r2SCAN+rVV10 predicts that MnTe2 (P-3m1) has a N(E) within ~0.4 eV of EF of 0.377 states/eV per atom, a spin polarization ratio near the Fermi energy of 63.23 % and a largest single-site spin moment (m_max) of 3.765 μB. Measurements on MnTe2 (pyrite, Pa-3) find an ordered moment of 5 μB (for Mn).
N12 predicts that calcium copper oxide (CaCuO2) (No. 63) (remark: doubtful: the k-points may have missed a band edge, or a crossing of bands) has a N(E) within ~0.4 eV of EF of 0.189 states/eV per atom.
HSE06 hybrid DFT gives intermetallic BaCa2Mg (No. 12) a N(E) within ~0.4 eV of EF of 0.919 states/eV per atom.
HSE06 hybrid DFT predicts that Mo2Ba4SO7 (No. 12) (remark: doubtful: a missing or small moment may come from starting with too little spin, or none) has a N(E) within ~0.4 eV of EF of 0.285 states/eV per atom.
AM05 predicts that intermetallic CaLaCo4 (No. 216) has a N(E) within ~0.4 eV of EF of 1.403 states/eV per atom, a spin polarization ratio near the Fermi energy of -61.45 % and a largest single-site spin moment (m_max) of 1.171 μB.
vdW-DF3-opt2 predicts that Ge substituting for Al in C11b Cr2Al (I4/mmm) (1 in 9) has a N(E) within ~0.4 eV of EF of 0.781 states/eV per atom.
r2SCAN meta-GGA gives BiSb3Te6 (C2) a N(E) within ~0.4 eV of EF of 0.567 states/eV per atom.
r2SCAN+D3(BJ) gives As_S (next to 1 Hf and 2 Sn) in hafnium niobium tin sulfide (Hf2NbSnS8) (No. 10) (substitution level 1/16) a N(E) within ~0.4 eV of EF of 0.201 states/eV per atom.
BEEF-vdW gives Ni substituting for Cu in V3Cu2 (I4/mmm) (1 in 10) a N(E) within ~0.4 eV of EF of 0.857 states/eV per atom.
r2SCAN meta-GGA predicts that V_Mn^0 in barium yttrium manganese phosphide (BaYMn4P4) (No. 123) (40 atoms per supercell) (remark: doubtful) has a N(E) within ~0.4 eV of EF of 0.433 states/eV per atom, a spin polarization ratio near the Fermi energy of -3.82 % and a largest single-site spin moment (m_max) of 3.017 μB.
r2SCAN meta-GGA predicts that Rh_Si^0 in zirconium rhodium silicide (ZrRh5Si) (No. 123) (28 atoms per supercell) has a N(E) within ~0.4 eV of EF of 0.924 states/eV per atom.
MS0 predicts that Fe_Rh in intermetallic RhAl3 (No. 136) (substitution level 1/8) has a N(E) within ~0.4 eV of EF of 0.262 states/eV per atom.
HISS gives V_Ge^0 in rhodium aluminum germanide (RhAl6Ge2) (No. 157) (54 atoms per supercell) a N(E) within ~0.4 eV of EF of 0.197 states/eV per atom.
r2SCAN+SOC gives vanadium tantalum carbide (VTaC2) (No. 12) a N(E) within ~0.4 eV of EF of 0.433 states/eV per atom.
HISS predicts that Zr_Ta in TiSi3TaC5 (No. 156) (substitution level 1/4) has a N(E) within ~0.4 eV of EF of 0.162 states/eV per atom.
r2SCAN+rVV10 predicts that intermetallic BaMgCu2 (No. 166) has a N(E) within ~0.4 eV of EF of 0.510 states/eV per atom.
r2SCAN meta-GGA gives Cl_Se (site 2 of 2) in platinum selenide (Pt3Se4) (No. 166) (substitution level 1/16) a N(E) within ~0.4 eV of EF of 0.308 states/eV per atom.
HSE06 hybrid DFT predicts that Zr substituting for Mo (site 1 of 2) in MoN (P63/mmc) (1 in 36) has a N(E) within ~0.4 eV of EF of 0.290 states/eV per atom.
vdW-DF-cx predicts that intermetallic HfIn7Bi8 (No. 44) (middle one of the dopant pairs) has a N(E) within ~0.4 eV of EF of 0.446 states/eV per atom.
optB88-vdW predicts that neutral antisite vanadium on the tantalum sublattice in intermetallic ZrTaV4 (No. 216) (24 atoms per supercell) has a N(E) within ~0.4 eV of EF of 1.623 states/eV per atom.
DFT (PBEsol) gives Al_As^0 (next to 1 Al, 1 As and 2 In) in indium aluminum arsenide (InAlAs2) (No. 38) (48 atoms per supercell) a N(E) within ~0.4 eV of EF of 0.299 states/eV per atom.
N12 predicts that a neutral Au vacancy in Mg4Au2Zn (R-3m) (28-atom cell) has a N(E) within ~0.4 eV of EF of 0.333 states/eV per atom.
DFT (PBEsol) gives a neutral Pd vacancy in PdAuO2 (P63/mmc) (32-atom cell) a N(E) within ~0.4 eV of EF of 0.478 states/eV per atom.
rVV10 predicts that Bi_Ti^0 in intermetallic Hf3TiBi4 (No. 59) (32 atoms per supercell) has a N(E) within ~0.4 eV of EF of 0.755 states/eV per atom.